Simulation summary

[HISS] a Si dangling bond (backed by two Ge and one Si) with Al in place of the Si near the interface of HfO2/SiO2 on Si0.75Ge0.25(001) strained to Si, 0.6 Å into the Si0.75Ge0.25 from interface 4, the lower (001) face of Si0.75Ge0.25 against SiO2 (remark: one site in one model; one charge is only metastable; the defect moves or rebonds away from this site; the same calculation in HSE06 missed its lab check): Fermi level position above the Si0.75Ge0.25 VBM where the stable charge state changes between -1 and -2 = -0.21 eV
[hybrid DFT (HSE06)] a Ge dangling bond (backed by three Si) near the interface of SiO2 on relaxed Si0.75Ge0.25(001), 0.6 Å into the Si0.75Ge0.25 from interface 2 (remark: one site in one model; one charge is only metastable; this method failed its lab check on Si and SiC): Fermi level position above the Si0.75Ge0.25 VBM where the stable charge state changes between +1 and 0 = -0.23 eV
[DFT (r2SCAN)] interstitial H near the interface of pseudomorphic Si0.75Ge0.25 on Si(001), 4.1 Å into the Si from interface 1, bonded to 2 Si at charge +1, bonded to 1 Si at charge -1 (remark: one site in one model; a metastable level in HSE06; the same calculation in HSE06 missed its lab check): Fermi level position above the Si0.75Ge0.25 VBM where the stable charge state changes between 0 and -1 = 0.26 eV